DFT results

| Formula | Case | Theory | IAO partial charge of W [e] | Mean intrinsic atomic orbital charge per catecholate ligand [e] | net charge on the oxo O atom from IAO population analysis [e] | IAO partial charge of the OH ligand [e] | Most positive H atomic charge (IAO) [e] |
|---|---|---|---|---|---|---|---|
| aqueous [WO(C6H4O2)2(OH)]⁻ | distorted octahedral, singlet, ligand bound by 4 phenolic O; ligand, in any protonation state: catecholate | ωB97M-V/SMD//B3LYP-D4 with no outer waters | 2.09 | -1.02 | -0.67 | -0.38 | 0.415 |